First-principles data

| formula | system | functional | remark | CBM exchange splitting ΔEex (minority − majority) [eV] |
|---|---|---|---|---|
| Mg-doped SiGe (F-43m, 6.25% of Ge sites substituted, 1.5×10²¹ cm⁻³) | atomically ordered alloy, neutral dopants on a regular lattice, r2SCAN cell of the dopant-free crystal, SOC off | HSE06 on r2SCAN geometries | not checked against measurements; unreliable, as the coarse k-mesh may polarize the carriers falsely; its carriers are neither clearly free nor bound | 0.047 |